Calculated properties

We ran r2SCAN meta-GGA on the lithium lead cerium selenide Li2PbCeSe4 in P2/m, #10 and found that its calculated smallest direct gap is 0.33 eV and its calculated fundamental gap including spin–orbit effects is 0.14 eV.